Formula  Space group  Method  Mixing enthalpy with respect to P3m1 Zn2PI and P3m1 Zn2PBr [meV atom⁻¹]
Zn6P3IBr2  P31m  LDA  -1.545